Computed values

Task: estimate the DFT-LDA result for a sheet of PtS.
Answer: work function Φ 5.55 eV

Task: estimate the MS2 result for a two-dimensional structure of ZnAl₂Te₄ (remark: doubtful).
Answer: work function Φ 3.37 eV

Task: estimate the GGA-PBE result for a two-dimensional structure of GeBiSbTe₄ (+4.8% biaxial strain in its plane) (remark: doubtful).
Answer: work function Φ 5.47 eV

Task: estimate the r2SCAN meta-GGA result for a two-dimensional structure of MoTaSe₄.
Answer: work function Φ 5.58 eV

Task: estimate the DFT-LDA result for a two-dimensional structure of CoCl₂ (+3.6% biaxial strain in its plane).
Answer: work function Φ 5.98 eV

Q: What does GGA-PBEsol give for a sheet of TiSnS4 (remark: doubtful)?
A: The work function Φ is 6.31 eV.

Task: estimate the rSCAN result for a two-dimensional structure of WNbS₄.
Answer: work function Φ 6.14 eV

Q: What does GGA-PBEsol give for a two-dimensional structure of WMoTe₄?
A: The work function Φ is 4.47 eV.

Task: estimate the HSE06 hybrid DFT result for a two-dimensional structure of CuO (remark: doubtful: this k-mesh is coarse for a metal).
Answer: work function Φ 5.11 eV

Task: estimate the WC result for a two-dimensional structure of TaNbS₂Se₂.
Answer: work function Φ 5.00 eV

Task: estimate the r²SCAN+SOC result for a two-dimensional structure of MoReS₄ (+2% biaxial strain in its plane).
Answer: work function Φ 4.49 eV

Q: What does HSEsol give for a two-dimensional structure of TiSSe (remark: doubtful: this k-mesh is coarse for a metal)?
A: The work function Φ is 5.31 eV.